Computed values

We ran DD-PBE0 on HSE06 geometries on a complex of a Ga atom occupying an Al lattice site and a B atom occupying an Al lattice site in 2H-AlN (charge +1, spin 1/2, about C1 symmetry, nucleus: Al with 4 N at 1.86 to 1.88 Å, 1.88 Å from the atom with the most spin, the lower in isotropic coupling's size of 2 such) (remark: the isotropic part lacks core polarization) and found that its isotropic hyperfine parameter a for ²⁷Al is -28.0 MHz and its axial part b of the aluminum-27 hyperfine interaction (A∥ = A_iso + 2b) is 1.23 MHz.

When a complex of a Si atom occupying an Al lattice site and a Ca atom occupying an Al lattice site in alpha-Al2O3 (charge +1, spin 1/2, about C1 symmetry, nucleus: Al with 6 O at 1.85 to 1.99 Å, 1.87 Å from the atom with the most spin) is calculated with HSE06 (remark: the isotropic part lacks core polarization), the isotropic hyperfine parameter a for ²⁷Al is -11.9 MHz and the axial part b of the aluminum-27 hyperfine interaction (A∥ = A_iso + 2b) is 0.76 MHz.